Calculated properties

Task: estimate the HSE06 result for tin on the gallium site near the interface of a-HfO₂ on a-InGa₃Zn₂O₈ (0.4 Å into the amorphous InGa3Zn2O8 from interface 2, at a site bonded to 4 O) (remark: one site in one model; this method missed its lab check).
Answer: isotropic Sn-119 hyperfine coupling of the atom with the most spin (charge state 0) -17926.2 MHz